Computed values

Mg2CdN2 (space group C2/m); PBEsol; enthalpy of formation: -0.35 eV/atom
lithium strontium tin telluride (Li2SrSnTe4) (space group I-42m); BLYP (remark: doubtful: it relaxed to a cell whose proportions differ from the given one's by over 8%); enthalpy of formation: -0.97 eV/atom
BeGeN2 (space group I-42d); PET-OMAD-S (machine-learned potential); enthalpy of formation: -0.77 eV/atom
Sc-Zn compound Sc3Zn (space group I4/mmm); AM05; enthalpy of formation: -0.05 eV/atom
Nb-W-Mo compound NbWMo2 (space group F-43m); RPA@r2SCAN; enthalpy of formation: -0.07 eV/atom
Al2Ga2PN3 (space group P3m1); r2SCAN; enthalpy of formation: -0.69 eV/atom
Sc2LaBr3At6 (space group Cm); LDA; enthalpy of formation: -1.46 eV/atom
Ga4PNSb2 (space group Amm2); PET-OMat-S (machine-learned potential); enthalpy of formation: -0.02 eV/atom
AgAcOSe (space group P4/nmm); TM; enthalpy of formation: -2.07 eV/atom
scandium indium selenide (ScInSe3) (space group P21/m); rev-vdW-DF2; enthalpy of formation: -1.13 eV/atom
francium ruthenium fluoride (FrRuF6) (space group R-3m); HSE06; enthalpy of formation: -2.27 eV/atom
ZrHfSi2As2 (space group P4mm); SevenNet-l3i5 (machine-learned potential); enthalpy of formation: -0.79 eV/atom